Computed values

Calculations on Y₃TiPd₄Sb₄ (space group No. 215) (double counting: fixed, bands: pbesol, kelvin: 600) with PBEsol+DMFT at 600 K with a fixed double counting, paramagnetic yield a paramagnet's gap by DMFT of 0.0 eV, a mass enhancement by DMFT of 1.27, an electronic heat capacity coefficient γ by DMFT, per formula unit of 21.3 mJ/(mol K²), a paramagnet's largest lasting local moment along one axis by DMFT of 0.62 μB and a largest instantaneous local moment along one axis by DMFT of 1.68 μB.

Calculations on UTi₂O₆ (space group No. 12) with r²SCAN+U yield a density of 6.30 g/cm³ and an energy above competing phases of -12 meV/atom. Experimentally, it has a density of 6.36 g/cm³ (brannerite, single crystal, X-ray density).

Calculations on Na₄NbO₅ (space group No. 15) (start: HSE06) with DFT (HSE06) yield a band gap of the HSE06 run from which G0W0 starts of 1.92 eV.

Calculations on GeSiH₂ (space group No. 164) with hybrid DFT (HSE06) yield a net moment of 0.0 μB per atom.

With DFT (r2SCAN), we obtain for Mg₃HfO₅ (space group No. 31) an energy of formation of -3.2 eV per atom.

Calculations on Ba₂PdO₃ (space group No. 71) with hybrid DFT (HSE06) yield a computed band gap of 1.7 eV.

Calculations on YMoSbO7 (space group P2/c) with r²SCAN+rVV10 yield a net moment of 0.0 μB per atom.

With r²SCAN+U, we obtain for Li₈Mn₃Si₄O₁₅ (space group No. 36) a computed least direct gap of 2.41 eV.

With DFT (r2SCAN), we obtain for Mn₄CuGa (space group No. 123) a density of 7.03 g/cm³, an energy above competing phases of 17 meV/atom, a cohesive energy of 3.42 eV/atom and a states at Fermi level of 0.25 per eV per atom.

With DFT (r2SCAN), we obtain for NaSrAs (space group No. 129) a bulk modulus of 36 GPa.

Calculations on cobaltic fluoride (space group No. 12) with r²SCAN+U yield a shear modulus of 26 GPa and a Young's modulus of 64 GPa.

With DFT (r2SCAN), we obtain for Ni4Pd3Cu (space group P4mm) a volume of 12 Å³ per atom.